Calculated properties

We ran DFT-PBEsol on hexagonal AlV₃Nb₂(101̄0) surface (space group P6₃/mmc) (film 12.7 angstroms in thickness) and found that its E_vac − EF is 4.15 eV.